First-principles data

Pd2ZnSi [P21] by DFT (r2SCAN) → heat of formation -0.53 eV per atom
Ca5V3O12(OH) [P63], no spin by r²SCAN+U → heat of formation -2.95 eV per atom
half-Heusler TiIrSb by DFT (r2SCAN) → heat of formation -0.94 eV per atom
CoRhGa₂ [P4/mmm] by DFT (r2SCAN) → heat of formation -0.46 eV per atom
K₂Mg₅SnO₈ [R-3m] by r²SCAN+rVV10 → heat of formation -2.53 eV per atom
Cd2BeSiO4 [I-42m] by DFT (PBEsol) → heat of formation -1.78 eV per atom
NiPt₄ [C2/m] by DFT (r2SCAN) → heat of formation -0.08 eV per atom
MnRhTe₄ [P2₁/c] by DFT (r2SCAN) → heat of formation -0.38 eV per atom
TlBiO₃ [R-3] by r²SCAN+rVV10 → heat of formation -0.93 eV per atom
TiV₂O₄(OH)₂ [Pnma] by r²SCAN+U → heat of formation -2.35 eV per atom
PrNiIn [P-62m] by DFT (r2SCAN) → heat of formation -0.48 eV per atom
Ba₃₁YO₃₁N [P4mm] by r²SCAN0 → heat of formation -2.71 eV per atom